| Formula | Space group | Method | Remark | Result |
|---|---|---|---|---|
| C6H4FNO | P21 | rVV10 | - | volume 11.3 Å³ per atom |
| Zn4TaNbO9 | P3c1 | DFT-PBEsol | - | mean electron effective mass 0.57 electron masses |
| RbClF | I4/mmm | DFT-PBEsol | doubtful | hole mass (harmonic mean over directions) 3.540 m_e |
| MgHgS2 | C2/c | DFT (r2SCAN) | - | lowest optical phonon at the zone centre (negative if imaginary) 19.11 cm⁻¹ |